Calculated properties

Task: estimate the a fit to the RPA's screening (on r²SCAN's bands) result for chalcopyrite silver aluminium sulfide.
Answer: screening wavenumber 1.27 Å⁻¹

Q: What does a fit to the RPA's screening (on r²SCAN's bands) give for Cu4HfTe4 (I-42m, tetragonal)?
A: The screening wavenumber is 1.25 Å⁻¹.

Task: estimate the a fit to the RPA's screening (on r²SCAN's bands) result for ScInTe3 (Cmc21, orthorhombic).
Answer: screening wavenumber 1.15 Å⁻¹

Q: What does a fit to the RPA's screening (on r²SCAN's bands) give for normal spinel magnesium indium oxide?
A: The screening wavenumber is 1.38 Å⁻¹.